Relaxed structures from a DFT study of S on C's site in C (Fd-3m)

They can include metastable forms and reference structures, such as a clean host or a free molecule. Learned potentials proposed many of the starting structures, and made any amorphous part.

A periodic cell (C215S, charge +2), relaxed in HSE06:
216
Lattice="0 0 10.6793 0 -10.6793 0 10.6793 0 0" pbc="T T T"
C 0.443 -10.238 0.444
C 4.008 -10.24 0.442
C 7.569 -10.239 0.443
C 2.224 -8.47 0.443
C 5.804 -8.473 0.439
C 9.342 -8.459 0.444
C 4.096 -6.765 0.355
C 0.431 -6.677 0.443
C 7.57 -6.677 0.442
C 5.801 -4.894 0.443
C 9.341 -4.893 0.442
C 2.136 -4.806 0.355
C 0.428 -3.097 0.439
C 4.008 -3.1 0.443
C 7.569 -3.112 0.444
C 2.224 -1.331 0.442
C 5.789 -1.333 0.444
C 9.342 -1.332 0.443
C 3.116 -9.355 1.334
C 6.684 -9.354 1.335
C 10.227 -9.354 1.334
C 1.304 -7.597 1.329
C 4.928 -7.597 1.34
C 8.455 -7.568 1.334
S 3.116 -5.786 1.335
C 6.685 -5.785 1.334
C 10.226 -5.785 1.334
C 1.304 -3.974 1.34
C 4.928 -3.974 1.329
C 8.455 -4.003 1.334
C 3.116 -2.216 1.334
C 6.684 -2.217 1.334
C 10.227 -2.217 1.335
C 1.333 -0.446 1.334
C 4.898 -0.446 1.334
C 8.455 -0.446 1.334
C 2.224 -10.24 2.226
C 5.789 -10.238 2.225
C 9.342 -10.239 2.225
C 0.428 -8.473 2.23
C 4.008 -8.47 2.226
C 7.569 -8.459 2.225
C 5.801 -6.677 2.226
C 9.341 -6.677 2.226
C 0.431 -4.894 2.226
C 7.57 -4.893 2.226
C 2.224 -3.1 2.226
C 5.804 -3.097 2.23
C 9.342 -3.112 2.225
C 0.443 -1.333 2.225
C 4.008 -1.331 2.226
C 7.569 -1.332 2.225
C 2.136 -6.765 2.314
C 4.096 -4.806 2.314
C 1.332 -9.354 3.118
C 4.9 -9.352 3.119
C 8.455 -9.348 3.116
C 3.122 -7.597 3.146
C 6.682 -7.57 3.119
C 10.226 -7.569 3.118
C 1.304 -5.78 3.146
C 4.928 -5.791 3.146
C 8.455 -5.785 3.117
C 3.11 -3.974 3.146
C 6.685 -4.002 3.118
C 10.229 -4.001 3.119
C 1.332 -2.219 3.119
C 4.9 -2.217 3.118
C 8.456 -2.223 3.116
C 3.116 -0.446 3.117
C 6.678 -0.445 3.116
C 10.233 -0.446 3.116
C 0.443 -10.239 4.008
C 4.006 -10.238 4.008
C 7.566 -10.236 4.006
C 2.22 -8.473 4.022
C 5.788 -8.458 4.006
C 9.342 -8.459 4.008
C 0.428 -6.681 4.022
C 4.008 -6.677 4.019
C 7.569 -6.676 4.008
C 2.224 -4.894 4.019
C 5.804 -4.89 4.022
C 9.342 -4.895 4.008
C 0.444 -3.113 4.006
C 4.011 -3.097 4.022
C 7.569 -3.112 4.008
C 2.225 -1.333 4.008
C 5.789 -1.332 4.008
C 9.345 -1.335 4.006
C 3.117 -9.354 4.903
C 6.677 -9.347 4.896
C 10.233 -9.347 4.896
C 1.332 -7.569 4.903
C 4.9 -7.57 4.901
C 8.455 -7.567 4.897
C 3.116 -5.785 4.904
C 6.684 -5.786 4.903
C 10.227 -5.785 4.903
C 1.332 -4.001 4.901
C 4.9 -4.002 4.903
C 8.456 -4.004 4.897
C 3.115 -2.217 4.903
C 6.678 -2.224 4.896
C 10.234 -2.224 4.896
C 1.334 -0.446 4.897
C 4.898 -0.445 4.897
C 8.455 -0.446 4.895
C 2.225 -10.239 5.788
C 5.787 -10.236 5.785
C 9.344 -10.236 5.785
C 0.443 -8.459 5.788
C 4.006 -8.459 5.787
C 7.566 -8.457 5.785
C 2.224 -6.677 5.788
C 5.789 -6.676 5.787
C 9.342 -6.677 5.788
C 0.443 -4.895 5.787
C 4.008 -4.893 5.788
C 7.569 -4.894 5.788
C 2.225 -3.112 5.787
C 5.789 -3.112 5.788
C 9.345 -3.114 5.785
C 0.444 -1.335 5.785
C 4.007 -1.332 5.788
C 7.566 -1.335 5.785
C 1.334 -9.348 6.674
C 4.898 -9.348 6.674
C 8.455 -9.346 6.674
C 3.116 -7.568 6.674
C 6.678 -7.567 6.674
C 10.233 -7.567 6.674
C 1.333 -5.785 6.674
C 4.898 -5.785 6.674
C 8.455 -5.785 6.674
C 3.116 -4.003 6.674
C 6.678 -4.004 6.674
C 10.233 -4.004 6.673
C 1.334 -2.223 6.673
C 4.898 -2.223 6.674
C 8.455 -2.224 6.674
C 3.116 -0.446 6.674
C 6.677 -0.446 6.674
C 10.234 -0.446 6.674
C 0.444 -10.236 7.563
C 4.007 -10.239 7.56
C 7.567 -10.236 7.563
C 2.225 -8.459 7.561
C 5.789 -8.459 7.56
C 9.345 -8.457 7.563
C 0.443 -6.676 7.561
C 4.008 -6.677 7.56
C 7.569 -6.677 7.56
C 2.224 -4.893 7.56
C 5.789 -4.895 7.561
C 9.342 -4.894 7.56
C 0.443 -3.112 7.56
C 4.006 -3.112 7.561
C 7.566 -3.114 7.563
C 2.225 -1.332 7.56
C 5.787 -1.335 7.563
C 9.344 -1.335 7.563
C 3.115 -9.354 8.445
C 1.332 -7.57 8.447
C 4.9 -7.569 8.445
C 3.116 -5.785 8.444
C 6.684 -5.785 8.445
C 10.227 -5.786 8.445
C 1.332 -4.002 8.445
C 4.9 -4.001 8.447
C 3.117 -2.217 8.445
C 6.678 -9.347 8.452
C 10.234 -9.347 8.452
C 8.456 -7.567 8.451
C 8.455 -4.004 8.451
C 6.677 -2.224 8.452
C 10.233 -2.224 8.452
C 1.334 -0.445 8.451
C 4.898 -0.446 8.451
C 8.455 -0.446 8.453
C 2.225 -10.238 9.34
C 5.789 -10.239 9.34
C 9.345 -10.236 9.342
C 0.444 -8.458 9.342
C 4.011 -8.473 9.326
C 7.569 -8.459 9.34
C 2.224 -6.677 9.329
C 5.804 -6.681 9.326
C 9.342 -6.676 9.341
C 0.428 -4.89 9.326
C 4.008 -4.894 9.329
C 7.569 -4.895 9.34
C 2.22 -3.097 9.326
C 5.788 -3.113 9.342
C 9.342 -3.112 9.34
C 0.443 -1.332 9.34
C 4.006 -1.333 9.341
C 7.566 -1.335 9.342
C 1.332 -9.352 10.229
C 4.9 -9.354 10.23
C 8.456 -9.348 10.232
C 3.11 -7.597 10.202
C 6.685 -7.569 10.23
C 10.229 -7.57 10.229
C 1.304 -5.791 10.202
C 4.928 -5.78 10.202
C 8.455 -5.785 10.231
C 3.122 -3.974 10.202
C 6.682 -4.001 10.229
C 10.226 -4.002 10.23
C 1.332 -2.217 10.23
C 4.9 -2.219 10.229
C 8.455 -2.223 10.232
C 3.116 -0.446 10.231
C 6.678 -0.446 10.232
C 10.233 -0.445 10.232

A periodic cell (C215S, charge +1, net moment 1 μB), relaxed in HSE06:
216
Lattice="0 0 10.6793 0 -10.6793 0 10.6793 0 0" pbc="T T T"
C 2.128 -4.798 0.313
C 0.442 -10.238 0.444
C 4.007 -10.238 0.443
C 7.567 -10.236 0.444
C 2.223 -8.469 0.444
C 5.797 -8.467 0.444
C 9.341 -8.459 0.444
C 0.433 -6.678 0.442
C 4.076 -6.745 0.374
C 7.568 -6.677 0.443
C 5.799 -4.893 0.444
C 9.341 -4.894 0.441
C 0.421 -3.091 0.436
C 4.008 -3.103 0.442
C 7.569 -3.112 0.444
C 2.224 -1.332 0.441
C 5.789 -1.332 0.444
C 9.34 -1.33 0.443
C 3.115 -9.353 1.335
C 6.681 -9.351 1.335
C 10.223 -9.357 1.335
C 1.303 -7.609 1.335
C 4.913 -7.583 1.336
C 8.454 -7.568 1.334
C 6.683 -5.785 1.335
C 10.227 -5.788 1.332
C 1.304 -3.974 1.317
C 4.939 -3.972 1.335
C 8.456 -4.003 1.334
C 3.118 -2.218 1.332
C 6.687 -2.214 1.335
C 10.225 -2.215 1.332
C 1.334 -0.447 1.334
C 4.898 -0.445 1.334
C 8.454 -0.444 1.334
S 3.027 -5.697 1.423
C 2.224 -10.24 2.226
C 5.789 -10.237 2.225
C 9.34 -10.24 2.225
C 0.422 -8.479 2.229
C 4.006 -8.469 2.226
C 7.567 -8.458 2.225
C 5.799 -6.675 2.226
C 9.341 -6.678 2.226
C 0.439 -4.901 2.218
C 7.57 -4.893 2.226
C 2.232 -3.109 2.218
C 5.81 -3.091 2.229
C 9.345 -3.114 2.223
C 0.444 -1.335 2.223
C 4.009 -1.332 2.226
C 7.571 -1.331 2.225
C 2.128 -6.807 2.322
C 4.137 -4.798 2.322
C 1.33 -9.358 3.12
C 4.899 -9.35 3.117
C 8.454 -9.348 3.116
C 3.115 -7.609 3.147
C 6.681 -7.568 3.117
C 10.224 -7.572 3.12
C 1.304 -5.803 3.146
C 4.939 -5.785 3.147
C 8.456 -5.786 3.116
C 3.133 -3.974 3.146
C 6.688 -4 3.12
C 10.235 -4.006 3.113
C 1.337 -2.225 3.113
C 4.902 -2.214 3.12
C 8.458 -2.224 3.116
C 3.116 -0.447 3.116
C 6.679 -0.444 3.116
C 10.233 -0.448 3.116
C 0.442 -10.241 4.008
C 4.006 -10.238 4.008
C 7.566 -10.235 4.006
C 2.221 -8.479 4.028
C 5.787 -8.457 4.006
C 9.34 -8.46 4.008
C 0.421 -6.684 4.028
C 4.008 -6.678 4.017
C 7.569 -6.676 4.008
C 2.232 -4.902 4.011
C 5.81 -4.891 4.028
C 9.345 -4.896 4.006
C 0.448 -3.118 4.002
C 4.014 -3.091 4.029
C 7.571 -3.112 4.008
C 2.227 -1.335 4.006
C 5.79 -1.33 4.008
C 9.346 -1.337 4.005
C 3.115 -9.357 4.906
C 6.676 -9.346 4.896
C 10.233 -9.348 4.896
C 1.33 -7.572 4.906
C 4.899 -7.569 4.899
C 8.454 -7.567 4.898
C 3.118 -5.788 4.902
C 6.687 -5.785 4.906
C 10.225 -5.788 4.905
C 1.337 -4.006 4.894
C 4.902 -4 4.906
C 8.458 -4.004 4.896
C 3.118 -2.215 4.905
C 6.679 -2.223 4.896
C 10.236 -2.227 4.893
C 1.334 -0.448 4.896
C 4.898 -0.444 4.898
C 8.456 -0.446 4.895
C 2.225 -10.24 5.789
C 5.787 -10.234 5.786
C 9.344 -10.236 5.785
C 0.442 -8.46 5.789
C 4.006 -8.459 5.788
C 7.565 -8.456 5.786
C 2.224 -6.678 5.788
C 5.789 -6.676 5.788
C 9.34 -6.676 5.79
C 0.444 -4.896 5.785
C 4.009 -4.894 5.788
C 7.571 -4.895 5.789
C 2.227 -3.114 5.785
C 5.79 -3.112 5.789
C 9.346 -3.115 5.783
C 0.445 -1.337 5.783
C 4.007 -1.33 5.79
C 7.567 -1.334 5.785
C 1.334 -9.348 6.676
C 4.897 -9.346 6.675
C 8.455 -9.346 6.675
C 3.115 -7.568 6.675
C 6.676 -7.566 6.675
C 10.232 -7.567 6.676
C 1.334 -5.786 6.673
C 4.898 -5.785 6.675
C 8.454 -5.785 6.675
C 3.116 -4.003 6.673
C 6.679 -4.003 6.676
C 10.233 -4.004 6.671
C 1.334 -2.224 6.671
C 4.898 -2.222 6.676
C 8.456 -2.225 6.673
C 3.116 -0.444 6.675
C 6.676 -0.445 6.675
C 10.234 -0.446 6.673
C 0.444 -10.235 7.564
C 4.006 -10.236 7.563
C 7.565 -10.235 7.564
C 2.225 -8.458 7.562
C 5.787 -8.456 7.563
C 9.344 -8.456 7.565
C 0.442 -6.676 7.561
C 4.007 -6.677 7.561
C 7.567 -6.675 7.563
C 2.224 -4.893 7.559
C 5.789 -4.894 7.562
C 9.34 -4.895 7.559
C 0.442 -3.112 7.558
C 4.006 -3.112 7.561
C 7.566 -3.114 7.564
C 2.225 -1.331 7.559
C 5.787 -1.334 7.565
C 9.344 -1.334 7.563
C 3.115 -9.351 8.448
C 1.333 -7.568 8.449
C 4.897 -7.567 8.449
C 3.115 -5.785 8.446
C 6.681 -5.785 8.448
C 10.223 -5.785 8.442
C 1.33 -4 8.441
C 4.899 -4.002 8.449
C 3.115 -2.214 8.442
C 6.676 -9.345 8.454
C 10.233 -9.346 8.453
C 8.454 -7.566 8.453
C 8.454 -4.003 8.451
C 6.676 -2.224 8.453
C 10.233 -2.223 8.451
C 1.334 -0.444 8.451
C 4.897 -0.444 8.453
C 8.455 -0.445 8.453
C 2.225 -10.237 9.341
C 5.787 -10.236 9.342
C 9.344 -10.234 9.343
C 0.444 -8.457 9.342
C 4.006 -8.467 9.332
C 7.566 -8.456 9.342
C 2.223 -6.675 9.33
C 5.797 -6.675 9.332
C 9.341 -6.676 9.34
C 0.422 -4.891 9.32
C 4.006 -4.893 9.33
C 7.567 -4.894 9.341
C 2.221 -3.091 9.32
C 5.787 -3.114 9.342
C 9.34 -3.112 9.339
C 0.442 -1.33 9.339
C 4.006 -1.332 9.34
C 7.565 -1.334 9.343
C 1.333 -9.35 10.231
C 4.897 -9.35 10.232
C 8.454 -9.346 10.232
C 3.114 -7.583 10.216
C 6.68 -7.567 10.232
C 10.23 -7.569 10.23
C 1.303 -5.785 10.19
C 4.913 -5.784 10.216
C 8.454 -5.785 10.231
C 3.115 -3.973 10.19
C 6.681 -4.002 10.231
C 10.224 -4 10.227
C 1.33 -2.214 10.227
C 4.899 -2.22 10.23
C 8.454 -2.222 10.232
C 3.115 -0.445 10.231
C 6.676 -0.444 10.232
C 10.232 -0.444 10.232

A periodic cell (C215S), relaxed in HSE06:
216
Lattice="0 0 10.6793 0 -10.6793 0 10.6793 0 0" pbc="T T T"
C 2.004 -4.881 0.223
C 0.447 -10.233 0.442
C 4.002 -10.233 0.447
C 7.56 -10.235 0.445
C 5.789 -8.45 0.448
C 9.338 -8.46 0.44
C 2.226 -8.439 0.444
C 0.41 -6.674 0.415
C 4.065 -6.679 0.384
C 7.568 -6.676 0.446
C 9.332 -4.892 0.434
C 0.412 -3.103 0.423
C 7.565 -3.11 0.446
C 2.223 -1.345 0.442
C 9.339 -1.328 0.441
C 5.802 -4.896 0.459
C 3.983 -3.159 0.466
C 5.779 -1.342 0.451
C 3.115 -9.335 1.334
C 6.675 -9.344 1.337
C 10.234 -9.344 1.331
C 1.323 -7.551 1.324
C 4.908 -7.551 1.344
C 8.455 -7.569 1.334
C 6.691 -5.786 1.345
C 10.219 -5.786 1.322
S 3.115 -5.569 1.334
C 1.284 -4.007 1.281
C 8.455 -4.001 1.334
C 3.115 -2.248 1.334
C 6.685 -2.218 1.343
C 10.224 -2.218 1.325
C 1.338 -0.448 1.331
C 4.892 -0.448 1.337
C 8.455 -0.44 1.334
C 4.947 -4.007 1.387
C 2.228 -10.233 2.221
C 5.784 -10.233 2.226
C 9.35 -10.235 2.222
C 0.441 -8.45 2.22
C 7.572 -8.46 2.228
C 4.005 -8.439 2.223
C 9.342 -6.676 2.222
C 0.429 -4.896 2.208
C 7.577 -4.892 2.233
C 2.247 -3.159 2.202
C 5.818 -3.103 2.245
C 9.344 -3.11 2.221
C 0.452 -1.342 2.217
C 4.007 -1.345 2.226
C 7.571 -1.328 2.226
C 2.166 -6.679 2.283
C 5.82 -6.674 2.252
C 4.226 -4.881 2.445
C 1.34 -9.34 3.109
C 4.897 -9.338 3.115
C 8.461 -9.348 3.115
C 3.125 -7.551 3.126
C 6.694 -7.572 3.124
C 10.233 -7.562 3.114
C 1.313 -5.773 3.136
C 8.462 -5.785 3.119
C 6.705 -4.002 3.14
C 10.233 -4.003 3.108
C 1.346 -2.245 3.103
C 4.907 -2.222 3.126
C 8.461 -2.219 3.116
C 3.118 -0.448 3.111
C 6.678 -0.441 3.117
C 10.242 -0.447 3.11
C 5.009 -5.794 3.228
C 3.168 -4.007 3.165
C 0.451 -10.234 3.998
C 4.007 -10.233 4.002
C 7.569 -10.234 4.006
C 2.229 -8.45 4.008
C 5.792 -8.456 4.011
C 9.349 -8.457 4.004
C 0.432 -6.669 4.017
C 4.034 -6.674 4.039
C 7.581 -6.677 4.016
C 2.241 -4.896 4.02
C 9.348 -4.893 4.005
C 0.452 -3.119 3.997
C 4.026 -3.103 4.037
C 7.581 -3.108 4.014
C 2.232 -1.342 3.997
C 5.791 -1.33 4.01
C 9.352 -1.333 4.002
C 5.858 -4.899 4.076
C 3.118 -9.344 4.894
C 6.679 -9.346 4.898
C 10.238 -9.346 4.89
C 1.335 -7.562 4.895
C 4.906 -7.572 4.913
C 8.462 -7.568 4.897
C 3.127 -5.786 4.909
C 6.715 -5.784 4.934
C 10.23 -5.783 4.899
C 1.341 -4.003 4.895
C 4.921 -4.002 4.924
C 8.464 -4.001 4.9
C 3.124 -2.218 4.904
C 6.682 -2.221 4.901
C 10.24 -2.224 4.888
C 1.339 -0.447 4.886
C 4.898 -0.441 4.897
C 8.459 -0.444 4.894
C 2.227 -10.235 5.779
C 5.787 -10.234 5.788
C 9.347 -10.234 5.782
C 0.445 -8.457 5.78
C 4.009 -8.46 5.791
C 7.568 -8.456 5.786
C 2.227 -6.676 5.786
C 5.798 -6.677 5.8
C 9.343 -6.675 5.785
C 0.444 -4.893 5.78
C 4.015 -4.892 5.796
C 7.583 -4.894 5.802
C 2.228 -3.11 5.784
C 5.795 -3.108 5.799
C 9.348 -3.111 5.78
C 0.447 -1.333 5.777
C 4.008 -1.328 5.79
C 7.568 -1.332 5.787
C 1.334 -9.348 6.667
C 4.896 -9.348 6.68
C 8.455 -9.346 6.673
C 3.115 -7.569 6.673
C 6.678 -7.568 6.681
C 10.231 -7.568 6.666
C 1.331 -5.785 6.666
C 4.9 -5.785 6.681
C 8.455 -5.784 6.673
C 3.115 -4.001 6.673
C 6.681 -4.001 6.683
C 10.229 -4.001 6.664
C 1.333 -2.219 6.667
C 4.897 -2.219 6.68
C 8.455 -2.222 6.673
C 3.115 -0.44 6.673
C 6.675 -0.444 6.678
C 10.235 -0.444 6.669
C 0.433 -6.677 7.547
C 9.327 -4.894 7.545
C 0.435 -3.108 7.548
C 0.443 -10.234 7.559
C 4.004 -10.235 7.568
C 7.563 -10.234 7.565
C 2.221 -8.46 7.556
C 5.785 -8.457 7.567
C 9.342 -8.456 7.561
C 4.003 -6.676 7.561
C 7.566 -6.675 7.562
C 2.216 -4.892 7.551
C 5.786 -4.893 7.567
C 4.003 -3.11 7.563
C 7.562 -3.111 7.567
C 2.223 -1.328 7.557
C 5.783 -1.333 7.57
C 9.342 -1.332 7.56
C 10.231 -9.346 8.449
C 1.325 -7.572 8.434
C 3.104 -5.786 8.438
C 6.68 -5.783 8.448
C 10.194 -5.784 8.413
C 1.309 -4.002 8.423
C 8.446 -4.001 8.447
C 3.106 -2.218 8.443
C 10.228 -2.221 8.446
C 3.112 -9.344 8.453
C 6.671 -9.346 8.457
C 4.895 -7.562 8.452
C 8.448 -7.568 8.45
C 4.89 -4.003 8.452
C 6.67 -2.224 8.459
C 1.332 -0.441 8.45
C 4.891 -0.447 8.461
C 8.451 -0.444 8.453
C 2.223 -10.233 9.345
C 5.78 -10.234 9.349
C 9.34 -10.234 9.341
C 0.438 -8.456 9.336
C 4.001 -8.45 9.339
C 7.561 -8.457 9.343
C 2.197 -6.674 9.308
C 5.798 -6.669 9.33
C 9.329 -6.677 9.331
C 0.373 -4.899 9.271
C 3.99 -4.895 9.327
C 7.562 -4.893 9.342
C 2.205 -3.103 9.31
C 5.779 -3.119 9.35
C 9.329 -3.108 9.333
C 0.439 -1.33 9.337
C 3.998 -1.342 9.35
C 7.558 -1.333 9.345
C 1.221 -5.794 10.119
C 1.334 -9.338 10.232
C 4.891 -9.34 10.238
C 8.448 -9.348 10.232
C 3.105 -7.551 10.22
C 6.677 -7.562 10.233
C 10.216 -7.572 10.223
C 4.917 -5.773 10.211
C 8.447 -5.785 10.228
C 3.062 -4.007 10.182
C 6.676 -4.003 10.239
C 10.205 -4.002 10.207
C 1.323 -2.222 10.221
C 4.884 -2.245 10.244
C 8.448 -2.219 10.231
C 3.112 -0.448 10.236
C 6.667 -0.447 10.237
C 10.232 -0.441 10.23
